Simulation summary

Q: What does GFN1-xTB (tight binding) give for In3Al2P4Sb (space group R3m) (remark: without LO-TO splitting)?
A: The top zone-centre optical mode is 379 cm⁻¹.

Q: What does PET-MAD-S 1.6+D3(BJ) (machine-learned potential) give for NaLi2Zr3Rh3Sn3 (space group Imm2) (remark: without LO-TO splitting)?
A: The top zone-centre optical mode is 375 cm⁻¹.

Q: What does MACE-MPA-0 (machine-learned potential) give for TaB2 (space group I41/amd) (remark: without LO-TO splitting)?
A: The top zone-centre optical mode is 727 cm⁻¹.

Q: What does PBEsol give for Zr4Mo4Al3Ga (space group No. 38) (+2.4% equibiaxial strain in (001), other strain components zero) (remark: without LO-TO splitting)?
A: The top zone-centre optical mode is 343 cm⁻¹.

Q: What does rVV10 give for PtSe6Br2 (space group No. 2) (remark: without LO-TO splitting)?
A: The top zone-centre optical mode is 248 cm⁻¹.

Task: estimate the r2SCAN result for Ba4Pb2BiAsSb2 (space group Pm) (on the lattice of Ba4Hg2BiAsSb2) (remark: without LO-TO splitting).
Answer: top zone-centre optical mode 162 cm⁻¹

Task: estimate the r2SCAN result for Na2TlPO4 (space group Imm2) (remark: without LO-TO splitting).
Answer: top zone-centre optical mode 1022 cm⁻¹

Task: estimate the r2SCAN result for Ga5Al3Sb4As4 (space group No. 38) (uniaxial strain ∥ [100]: +3%) (remark: without LO-TO splitting).
Answer: top zone-centre optical mode 339 cm⁻¹

Q: What does HSEsol give for HfNi2Si2 (space group I4/mmm) (at 20 GPa) (remark: without LO-TO splitting)?
A: The top zone-centre optical mode is 596 cm⁻¹.

Task: estimate the HSE06 result for CsO4Br (space group No. 216) (remark: doubtful: two programs disagree under PBEsol; without LO-TO splitting).
Answer: top zone-centre optical mode 901 cm⁻¹

Task: estimate the PET-OMat-S (machine-learned potential) result for columbium carbide (space group No. 63) (remark: without LO-TO splitting).
Answer: top zone-centre optical mode 560 cm⁻¹

Task: estimate the HSE06 result for SrNbNO2 (space group No. 108) (uniaxial strain ∥ [110]: -0.5%) (remark: without LO-TO splitting).
Answer: top zone-centre optical mode 959 cm⁻¹